Computed values

With GGA-PBEsol, we obtain for the band of the O-H stretch of weakly hydrogen-bonded OH bonded to Si (the higher in wavenumber of 2 such; one mode per cell) at the reacting site before the step Hf-O-H* + AlMe3 → Hf-O-AlMe2* + CH4 (earlier: HfCl4 binds at O-H and loses Cl as HCl, then H2O replaces the grafted group's Cl with OH, releasing HCl (three times)) on SiO2(101) (α-cristobalite, 4.9 single silanols/nm²) (computational cell 1.6 nm² in area) (remark: such values missed their lab check in r2SCAN+rVV10) a harmonic wavenumber of 3617 cm-1.